Simulation summary

Task: estimate the r2SCAN result for BaSiF6 in R-3m.
Answer: mass density 4.44 g/cm³, decomposition energy (negative if stable) -159 meV per atom and cohesive energy (E_coh) 5.34 eV atom⁻¹
In experiments on it, the density is 4.279 g/cm³ (listed as specific gravity).

Q: What does r2SCAN give for triclinic WPt2O5 in P1?
A: The mass density is 10.15 g/cm³, the decomposition energy (negative if stable) is 94 meV per atom, the cohesive energy (E_coh) is 5.51 eV atom⁻¹ and the total DOS at the Fermi energy is 0.24 per eV per atom.

Q: What does r2SCAN give for V7Tc7Ni3Al4B14 in Amm2?
A: The mass density is 7.06 g/cm³, the decomposition energy (negative if stable) is 19 meV per atom, the cohesive energy (E_coh) is 6.14 eV atom⁻¹ and the total DOS at the Fermi energy is 0.46 per eV per atom.

Task: estimate the r2SCAN+U result for triclinic Sc2NiO5 in P-1.
Answer: mass density 4.18 g/cm³ and decomposition energy (negative if stable) 83 meV per atom

Q: What does r2SCAN+rVV10 give for CrSn3P4 in P2/c?
A: The mass density is 5.43 g/cm³, the cohesive energy (E_coh) is 3.54 eV atom⁻¹ and the total DOS at the Fermi energy is 0.291 per eV per atom.

Task: estimate the r2SCAN result for rhombohedral K2SiB6As in R-3m.
Answer: mass density 2.73 g/cm³ and cohesive energy (E_coh) 4.79 eV atom⁻¹

Q: What does r2SCAN give for monoclinic In2Sr3N4 in C2/m (no spin)?
A: The mass density is 5.44 g/cm³ and the cohesive energy (E_coh) is 3.82 eV atom⁻¹.

Q: What does r2SCAN give for monoclinic Hf2MgO5 in Cc (no spin)?
A: The mass density is 7.85 g/cm³ and the cohesive energy (E_coh) is 7.11 eV atom⁻¹.

Q: What does r2SCAN+rVV10 give for In5BiSe in P6/mmm?
A: The mass density is 7.35 g/cm³, the decomposition energy (negative if stable) is 216 meV per atom, the cohesive energy (E_coh) is 2.62 eV atom⁻¹ and the total DOS at the Fermi energy is 0.39 per eV per atom.

Task: estimate the r2SCAN+rVV10 result for trigonal In2Ge2Te5 in P-31m.
Answer: mass density 5.95 g/cm³, decomposition energy (negative if stable) 43 meV per atom, cohesive energy (E_coh) 3.11 eV atom⁻¹ and total DOS at the Fermi energy 0.04 per eV per atom

Q: What does r2SCAN+rVV10 give for rhombohedral InSe?
A: The mass density is 5.47 g/cm³, the decomposition energy (negative if stable) is -42 meV per atom and the cohesive energy (E_coh) is 3.33 eV atom⁻¹.
In experiments on InSe (R3m), the density is 5.53 g/cm³ (rhombohedral).

Q: What does r2SCAN give for MnTlAs in P4/nmm?
A: The mass density is 7.54 g/cm³, the decomposition energy (negative if stable) is -11 meV per atom, the cohesive energy (E_coh) is 3.04 eV atom⁻¹ and the total DOS at the Fermi energy is 0.06 per eV per atom.

Q: What does r2SCAN+U give for Ac2FeAlO6 in R-3?
A: The mass density is 8.69 g/cm³ and the decomposition energy (negative if stable) is 13 meV per atom.

Task: estimate the r2SCAN result for Cu2Mo2O5 in P-1.
Answer: mass density 6.38 g/cm³, decomposition energy (negative if stable) 86 meV per atom, cohesive energy (E_coh) 5.25 eV atom⁻¹ and total DOS at the Fermi energy 0.28 per eV per atom

Q: What does r2SCAN give for monoclinic Pt4Ge5 in P21/m?
A: The mass density is 12.10 g/cm³, the decomposition energy (negative if stable) is 37 meV per atom, the cohesive energy (E_coh) is 5.08 eV atom⁻¹ and the total DOS at the Fermi energy is 0.30 per eV per atom.

Task: estimate the r2SCAN+rVV10 result for monoclinic Zn3La2P4 in P21/m.
Answer: mass density 5.40 g/cm³, decomposition energy (negative if stable) 18 meV per atom and cohesive energy (E_coh) 4.05 eV atom⁻¹

Task: estimate the r2SCAN+U result for orthorhombic Cu3Ag4F10 in Immm.
Answer: mass density 6.10 g/cm³ and decomposition energy (negative if stable) 51 meV per atom

Task: estimate the r2SCAN result for GaB in P-1.
Answer: mass density 5.27 g/cm³, decomposition energy (negative if stable) 119 meV per atom, cohesive energy (E_coh) 4.40 eV atom⁻¹ and total DOS at the Fermi energy 0.19 per eV per atom

Q: What does r2SCAN+rVV10 give for orthorhombic Sc2AuBiO6 in Imm2?
A: The mass density is 7.90 g/cm³, the decomposition energy (negative if stable) is 25 meV per atom and the cohesive energy (E_coh) is 5.52 eV atom⁻¹.

Q: What does r2SCAN give for orthorhombic AgCrGe2 in Cmmm?
A: The mass density is 6.66 g/cm³, the decomposition energy (negative if stable) is 45 meV per atom, the cohesive energy (E_coh) is 3.49 eV atom⁻¹ and the total DOS at the Fermi energy is 0.13 per eV per atom.

Task: estimate the r2SCAN result for trigonal Cr5Te8 in P-3m1.
Answer: mass density 6.30 g/cm³, decomposition energy (negative if stable) 12 meV per atom, cohesive energy (E_coh) 3.17 eV atom⁻¹ and total DOS at the Fermi energy 0.32 per eV per atom

Task: estimate the r2SCAN result for Y2NbO5 in P-1.
Answer: mass density 4.43 g/cm³, decomposition energy (negative if stable) 320 meV per atom and cohesive energy (E_coh) 6.83 eV atom⁻¹

Q: What does r2SCAN give for tetragonal TcMoTaHf3Ba6O18 in P4mm?
A: The mass density is 7.96 g/cm³, the decomposition energy (negative if stable) is 17 meV per atom and the cohesive energy (E_coh) is 6.64 eV atom⁻¹.

Q: What does r2SCAN+U give for tetragonal WBO4 in I41/amd?
A: The mass density is 8.05 g/cm³ and the decomposition energy (negative if stable) is 27 meV per atom.

Task: estimate the r2SCAN+U result for CuMn3CrO8 in R3m.
Answer: mass density 4.87 g/cm³ and decomposition energy (negative if stable) 36 meV per atom

Task: estimate the r2SCAN result for monoclinic Ta2FeMnSr2Ba2O12 in C2/m.
Answer: mass density 6.92 g/cm³, decomposition energy (negative if stable) 29 meV per atom and cohesive energy (E_coh) 6.23 eV atom⁻¹

Q: What does r2SCAN+rVV10 give for trigonal Bi5Sn3Sc in P3m1?
A: The mass density is 7.97 g/cm³, the decomposition energy (negative if stable) is 36 meV per atom, the cohesive energy (E_coh) is 3.19 eV atom⁻¹ and the total DOS at the Fermi energy is 0.12 per eV per atom.

Task: estimate the r2SCAN+rVV10 result for tetragonal InPdCoSc in P4/nmm.
Answer: mass density 8.33 g/cm³, decomposition energy (negative if stable) 30 meV per atom, cohesive energy (E_coh) 4.66 eV atom⁻¹ and total DOS at the Fermi energy 0.38 per eV per atom

Q: What does r2SCAN+rVV10 give for orthorhombic Ga2O3 in Pnma (no spin)?
A: The mass density is 5.76 g/cm³ and the cohesive energy (E_coh) is 4.98 eV atom⁻¹.
In the lab, Ga2O3 (alpha, R-3c) shows a density of 6.44 g/cm³. In the lab, Ga2O3 (β, monoclinic, C2/m) shows a cohesive energy of 4.9031 eV per atom (0 K).

Task: estimate the r2SCAN result for triclinic Li2B3H11 in P1.
Answer: mass density 0.72 g/cm³, decomposition energy (negative if stable) 39 meV per atom and cohesive energy (E_coh) 3.23 eV atom⁻¹

Q: What does r2SCAN give for orthorhombic BeZnMgO3 in Pmn21?
A: The mass density is 4.47 g/cm³, the decomposition energy (negative if stable) is 87 meV per atom and the cohesive energy (E_coh) is 5.03 eV atom⁻¹.

Q: What does r2SCAN+rVV10 give for orthorhombic BeCdSe2 in Pna21?
A: The mass density is 5.28 g/cm³, the decomposition energy (negative if stable) is 20 meV per atom and the cohesive energy (E_coh) is 3.47 eV atom⁻¹.